Calculations on 3C-SiC:Se (F-43m, 1.56% of C sites, [Se] = 7.6×10²⁰ cm⁻³) (periodic array of neutral dopants, at the undoped r2SCAN lattice, no spin-orbit coupling) with HSE06 on r²SCAN geometries (remark: not checked against measurements) yield a Fermi level above the conduction band edge (undoped host with as many electrons in rigid bands) of 0.658 eV and a density of states at the Fermi level (undoped host with as many electrons in rigid bands) of 3.9e+21 per eV per cm³.

With r2SCAN meta-GGA, we obtain for Ce_Zn-doped Zn₂SnO₄ (P₄₁₂₂) at 12.5% site fraction, 3.1×10²¹ Ce/cm³ (periodic array of neutral dopants, site beside 4 O, at the undoped r2SCAN lattice, no spin-orbit coupling) (remark: not checked against measurements) a Fermi level above the conduction band edge (undoped host with as many electrons in rigid bands) of 1.912 eV and a density of states at the Fermi level (undoped host with as many electrons in rigid bands) of 3.6e+21 per eV per cm³.